HSE06 predicts that Cu$_{6}$PtO$_{8}$ (C2/m) has a magnetic moment of 0.00 μ_B/atom. r²SCAN predicts that B$_{9}$C$_{3}$N$_{8}$ (P$\bar{4}$m2) has an E$_{f}$ of -1.00 eV per atom. r²SCAN gives LiSrAlF6 (P-31c) a crystallographic density D$_{x}$ of 3.43 g/cm^3, an E$_{hull}$ (compound itself excluded from the hull) of -2 meV atom⁻¹ and a cohesive energy of 5.23 eV per atom. In experiments on LiSrAlF6 (P-31c), the density is 3.45 g/cm³ (trigonal, 300 K). r2SCAN+rVV10 predicts that MgPt$_{3}$ (I4/mmm) has a bulk modulus B of 212 GPa. r2SCAN+U gives GaCrO$_{4}$ (Cmcm) a magnetic moment of 0.00 μ_B/atom. r²SCAN predicts that Ta$_{5}$C$_{4}$N (R3m) has a shear modulus of 212 GPa and a Young's modulus of 525 GPa. r2SCAN+rVV10 predicts that magnesium carbonate (Pnma) has an E$_{f}$ of -2.22 eV per atom. In experiments on MgCO3 (R-3c), the formation enthalpy is -1110 kJ/mol (298 K). r²SCAN gives a V$_{5}$Mn$_{4}$Fe$_{2}$(102) slab (I4/mmm) a surface energy per unit area of 2.50 J/m^2.